| Compound | System | Theory | Remark | Result |
|---|---|---|---|---|
| c-Si (Fd-3m) containing 1.5×10²¹ Zn atoms per cm³ on lattice sites (3.12 at.%) | periodic dopants in the neutral charge state, lattice vectors of the r2SCAN-relaxed undoped host, spin-orbit effects omitted | r2SCAN meta-GGA | not checked against measurements | energy shift of the top of the valence band on doping, with the cores of the host atoms lined up 0.453 eV; valence-band-edge spectral weight after doping 77 %; Zn contribution to the valence band maximum 11 %; doping-induced conduction band edge shift (aligned at the host cores) 0.176 eV; Bloch character retained by the conduction band edge 97 %; Zn share of the CB edge 2.6 % |
| GaSb (F-43m) with C on 1.56% of the Sb sites (2.7×10²⁰ cm⁻³) | periodic array of neutral dopants, at the undoped r2SCAN+rVV10 lattice, no spin-orbit coupling | TASK on r2SCAN geometries | not checked against measurements | energy shift of the top of the valence band on doping, with the cores of the host atoms lined up 0.002 eV; valence-band-edge spectral weight after doping 98 %; C contribution to the valence band maximum 0.6 %; doping-induced conduction band edge shift (aligned at the host cores) -0.117 eV; Bloch character retained by the conduction band edge 92 %; C share of the CB edge 2.5 % |
| InGaZnO4 (R3m) containing 1.4×10²¹ cm⁻³ of Pb_Ga defects (11.1% of Ga sites) | ordered uncharged dopants in a crystal with separate gallium and zinc layers, r2SCAN-optimized lattice of the undoped material, spin-orbit effects ignored | TASK on r2SCAN geometries | not checked against measurements | energy shift of the top of the valence band on doping, with the cores of the host atoms lined up 0.025 eV; valence-band-edge spectral weight after doping 96 %; Pb contribution to the valence band maximum 0.1 %; VBM spin splitting (minority − majority) 0.023 eV |
| Te-doped AlSb (F-43m, 5.4×10²⁰ cm⁻³, 3.12% of Sb sites substituted) | neutral dopant repeated periodically, cell clamped at the dopant-free r2SCAN+rVV10 lattice, SO coupling ignored | TASK on r2SCAN geometries | not checked against measurements | energy shift of the top of the valence band on doping, with the cores of the host atoms lined up -0.057 eV; valence-band-edge spectral weight after doping 99 %; Te contribution to the valence band maximum 1.2 %; doping-induced conduction band edge shift (aligned at the host cores) -0.083 eV; Bloch character retained by the conduction band edge 92 %; Te share of the CB edge 4.3 % |
| In2O3 (Ia-3) with Br on 2.08% of the O sites (9.5×10²⁰ cm⁻³) | periodic array of neutral dopants, at the undoped r2SCAN lattice, no spin-orbit coupling | LAK on r2SCAN geometries | not checked against measurements | energy shift of the top of the valence band on doping, with the cores of the host atoms lined up -0.032 eV; valence-band-edge spectral weight after doping 96 %; Br contribution to the valence band maximum 1.3 %; doping-induced conduction band edge shift (aligned at the host cores) 0.004 eV; Bloch character retained by the conduction band edge 98 %; Br share of the CB edge 0.9 % |
| BAs (F-43m) with C on 3.12% of the B sites (1.1×10²¹ cm⁻³) | periodic array of neutral dopants, at the undoped r2SCAN lattice, no spin-orbit coupling | TASK on r2SCAN geometries | not checked against measurements; its carriers are neither clearly free nor bound | energy shift of the top of the valence band on doping, with the cores of the host atoms lined up -0.073 eV; valence-band-edge spectral weight after doping 99 %; C contribution to the valence band maximum 1.5 %; doping-induced conduction band edge shift (aligned at the host cores) -0.145 eV; Bloch character retained by the conduction band edge 89 %; C share of the CB edge 6.4 % |
| cubic BN (F-43m) doped with Ge on 3.12% of the N sites (2.7×10²¹ cm⁻³) | ordered neutral dopants, r2SCAN lattice parameters of the pristine host, site symmetry 3m, spin-orbit coupling neglected | r2SCAN meta-GGA | not checked against measurements; another form is close in energy, and other methods may prefer it | energy shift of the top of the valence band on doping, with the cores of the host atoms lined up -0.403 eV; valence-band-edge spectral weight after doping 72 %; Ge contribution to the valence band maximum 3.4 %; VBM spin splitting (minority − majority) 0.056 eV; doping-induced conduction band edge shift (aligned at the host cores) 0.029 eV; Bloch character retained by the conduction band edge 95 % |
| α-Ga2O3 (R-3c) with F on 2.08% of the O sites (1.3×10²¹ cm⁻³) | periodic array of neutral dopants, at the undoped r2SCAN lattice, no spin-orbit coupling | r2SCAN meta-GGA | not checked against measurements | energy shift of the top of the valence band on doping, with the cores of the host atoms lined up -0.042 eV; valence-band-edge spectral weight after doping 95 %; F contribution to the valence band maximum 0.1 %; doping-induced conduction band edge shift (aligned at the host cores) -0.104 eV; Bloch character retained by the conduction band edge 99 %; F share of the CB edge 0.5 % |
| S-doped SiGe (F-43m, 7.3×10²⁰ cm⁻³, 3.12% of Ge sites substituted) | periodically doped ordered alloy, neutral dopants in the -43m-symmetric configuration, cell held at the pristine r2SCAN size and shape, no spin-orbit interaction | TASK on r2SCAN geometries | not checked against measurements; another form is close in energy, and other methods may prefer it; its carriers are neither clearly free nor bound | energy shift of the top of the valence band on doping, with the cores of the host atoms lined up -0.109 eV; valence-band-edge spectral weight after doping 96 %; S contribution to the valence band maximum 1.5 % |
| 4H-SiC (P63mc) with a substitutional Se concentration of 3.0×10²¹/cm³ (6.25% of C lattice sites) | neutral dopants periodically arranged on hexagonal sites (4 Si neighbors, symmetry 3m), undoped lattice constants from r2SCAN, SOC omitted | LAK on r2SCAN geometries | not checked against measurements; the structure may be peculiar to so small a cell; another form is close in energy, and other methods may prefer it | energy shift of the top of the valence band on doping, with the cores of the host atoms lined up 0.211 eV; valence-band-edge spectral weight after doping 67 %; Se contribution to the valence band maximum 29 % |
| Bi-substituted beta-Ga2O3 (C2/m, Ga-site fraction 1.67%, dopant concentration 6.3×10²⁰ cm⁻³) | ordered neutral dopants, site CN = 6 (O neighbors), undoped-host lattice (r2SCAN), w/o SOC | r2SCAN meta-GGA | not checked against measurements | energy shift of the top of the valence band on doping, with the cores of the host atoms lined up -0.005 eV; valence-band-edge spectral weight after doping 97 %; Bi contribution to the valence band maximum 0.1 %; doping-induced conduction band edge shift (aligned at the host cores) 0.177 eV; Bloch character retained by the conduction band edge 85 %; Bi share of the CB edge 2.5 % |
| rutile GeO2 (P42/mnm) with Sn on 4.17% of the Ge sites (1.5×10²¹ cm⁻³) | periodic array of neutral dopants, at the undoped r2SCAN lattice, no spin-orbit coupling | r2SCAN meta-GGA | not checked against measurements | energy shift of the top of the valence band on doping, with the cores of the host atoms lined up -0.014 eV; valence-band-edge spectral weight after doping 99 %; Sn contribution to the valence band maximum 0.0 %; doping-induced conduction band edge shift (aligned at the host cores) 0.084 eV; Bloch character retained by the conduction band edge 99 %; Sn share of the CB edge 2.1 % |
| anatase TiO2 (I41/amd) with H on 3.12% of the O sites (1.8×10²¹ cm⁻³) | periodic array of neutral dopants, at the undoped r2SCAN lattice, no spin-orbit coupling | HSE06 on r2SCAN geometries | not checked against measurements | energy shift of the top of the valence band on doping, with the cores of the host atoms lined up -0.101 eV; valence-band-edge spectral weight after doping 89 %; H contribution to the valence band maximum 0.1 %; doping-induced conduction band edge shift (aligned at the host cores) -0.075 eV; Bloch character retained by the conduction band edge 98 %; H share of the CB edge 0.0 % |
| Se-doped Si (Fd-3m, 3.9×10²⁰ cm⁻³, 0.781 at.% substitutional Se) | periodic dopants in the neutral charge state, lattice vectors of the r2SCAN-relaxed undoped host, spin-orbit effects omitted | r2SCAN meta-GGA | not checked against measurements; its carriers are neither clearly free nor bound | energy shift of the top of the valence band on doping, with the cores of the host atoms lined up -0.043 eV; valence-band-edge spectral weight after doping 98 %; Se contribution to the valence band maximum 0.8 % |
| InAlP2 (P-4m2) with S replacing 3.12% of the P atoms, i.e. 6.8×10²⁰ S atoms per cm³ | periodically doped ordered alloy, neutral impurities, r2SCAN cell parameters from before doping, excluding SOC | TASK on r2SCAN geometries | not checked against measurements | energy shift of the top of the valence band on doping, with the cores of the host atoms lined up -0.062 eV; valence-band-edge spectral weight after doping 98 %; S contribution to the valence band maximum 1.0 %; doping-induced conduction band edge shift (aligned at the host cores) -0.063 eV; Bloch character retained by the conduction band edge 94 %; S share of the CB edge 2.6 % |
| InSb (F-43m) with O on 3.12% of the Sb sites (4.5×10²⁰ cm⁻³) | periodic array of neutral dopants, at the undoped r2SCAN+rVV10 lattice, no spin-orbit coupling | HSE06 on r2SCAN geometries | not checked against measurements; its carriers are neither clearly free nor bound | energy shift of the top of the valence band on doping, with the cores of the host atoms lined up -0.071 eV; valence-band-edge spectral weight after doping 89 %; O contribution to the valence band maximum 0.8 % |